Calculated properties

r²SCAN ΔSCF on r²SCAN+rVV10 geometries gives a surface O atom (bonded to H and 2 Hf; donating an H bond to S; 0.1 Å above the adsorbate-free surface's top heavy atom) beside reacted MeSH (split into CH3S (on Hf) and H (on O)) on bare (-111) surface of monoclinic HfO2 (0.76 nm⁻² coverage) (remark: its lab check passed, but had no case like this; other products may be lower) an O 1s BE (vs. E_vac of the adsorbate-free surface, one-point calibration to experiment) of 536.83 eV, an O 1s relative binding energy (substrate line set to zero) of 1.35 eV, an O 1s CLS in the initial-state approximation, relative to the substrate peak of 0.39 eV and a screening component of the substrate-referenced oxygen 1s binding-energy shift of 0.96 eV. PBEsol ΔSCF on r²SCAN+rVV10 geometries predicts that an O atom (in CO; bonded to C) of reacted Mo(CO)6 (split into C5MoO5 (on N and Si) and CO (on N and Si)) on pristine β-Si3N4(0001) (0.67 nm⁻² coverage) (remark: its lab check passed, but had no case like this; the surface is metastable, as it has a lower form; other products may be lower; less sure, as electrons probably drifted into a level that the hole pulls down) has an O 1s BE (vs. E_vac of the adsorbate-free surface, one-point calibration to experiment) of 536.71 eV.